r²SCAN+U predicts that MgV2O4 (P-1) has an elastic stiffness C44 of 72.9 GPa, an elastic stiffness C55 of 68.1 GPa, an elastic stiffness C66 of 103 GPa, an elastic stiffness C14 of 2.6 GPa, an elastic stiffness C15 of -5.7 GPa and an elastic stiffness C16 of 8.4 GPa.
r2SCAN meta-GGA predicts that ZnIr (C2/m) has an absorption cross section per unit volume of a small sphere in water from 400 to 700 nm of 10 μm²/μm³ and an absorption cross section per unit volume of a small sphere in water from 700 to 1350 nm of 4.6 μm²/μm³.
r2SCAN meta-GGA gives Sc6Te2S (C2/m) a n(S 3p) per atom summed over filled states of 4.7 and a centroid of the occupied S 3p PDOS (E_F = 0) of -5.64 eV.
r2SCAN meta-GGA gives SnNi4Hf (F-43m) a magnetic moment per atom of 0.07 μ_B/atom.
r2SCAN meta-GGA predicts that NbKF6 (P42/mcm) has a ratio of bulk modulus to shear modulus of 5.91, a longitudinal acoustic velocity of 2.97 km/s, a shear sound velocity of 1.10 km/s, a mean acoustic wave velocity of 1.25 km/s, a θ_D of 146 K and a κ_L,min of 0.44 W m⁻¹ K⁻¹.
r²SCAN+rVV10 predicts that Ag2CaGeSe4 (I222) has an elastic stiffness C11 of 95.5 GPa, an elastic stiffness C12 of 31.2 GPa, an elastic stiffness C13 of 44.1 GPa, an elastic stiffness C22 of 59.3 GPa, an elastic stiffness C23 of 29.1 GPa and an elastic stiffness C33 of 41.1 GPa.
r2SCAN meta-GGA predicts that PdNi3Ca2P4 (P-4m2) has a bulk resistivity times mean free path along the axis where the product is largest of 23.6 ×10⁻¹⁶ Ω m².
HSE06 hybrid DFT gives ScBiAg2Se4 (P2/m) a calculated direct gap E_g^dir of 1.68 eV, a calculated E_gap with SO coupling of 0.69 eV and a calculated minimum vertical band gap in the presence of SOC of 1.39 eV.
r2SCAN meta-GGA gives SnPd6Hf (P4/mmm) (remark: metallic, and in good metals electrons carry most of the heat) a Wiedemann–Franz electronic thermal conductivity at room temperature of 45 W m⁻¹ K⁻¹, a ratio of bulk modulus to shear modulus of 2.34, a longitudinal acoustic velocity of 4.78 km/s, a shear sound velocity of 2.49 km/s, a mean acoustic wave velocity of 2.79 km/s, a θ_D of 330 K and a κ_L,min of 0.86 W m⁻¹ K⁻¹.
r²SCAN+rVV10 gives SnThK2S4 (P2/m) a splitting of the top two valence bands of 1.41 eV.
r²SCAN shifted to the HSE06 gap gives BaGeN2 (I-42d) a n_o(589 nm) of 2.46 and a refractive index along the c axis at 589 nm of 2.34.
r²SCAN + SOC gives AgLiTeCl6 (P-31c) a spin splitting ΔE_VB of 0.00 meV, an α (VB spin splitting) of 0.00 eV Å, a CB spin splitting of 0.00 meV and a spin-splitting parameter α of the conduction band of 0.00 eV Å.
r2SCAN meta-GGA gives La4Y3Mg (P4/mmm) an Im ε_inter at ħω = 3 eV of 9.5 and an Im ε_inter at ħω = 5 eV of 3.2.
In experiments on BeSiN2 (Pna21), the density is 3.24 g/cm³ (298 K, X-ray). r2SCAN meta-GGA predicts that orthorhombic BeSiN2 (Pna21) has a shear modulus of elasticity of 188 GPa, a Young modulus of 446 GPa, a ν of 0.19, a mass density of 3.24 g/cm^3, an inverse volume compressibility of 236 GPa and a universal elastic anisotropy index of 0.09.
r2SCAN meta-GGA predicts that ZnCaGe2N4 (I-4) has a Ge–N nearest-neighbor distance of 1.85 angstrom, a Zn–N nearest-neighbor distance of 2.12 angstrom and a Ca–N nearest-neighbor distance of 2.31 angstrom.
r2SCAN meta-GGA gives YAsO (Imm2) a bulk resistivity times mean free path along the axis where the product is largest of 229 ×10⁻¹⁶ Ω m².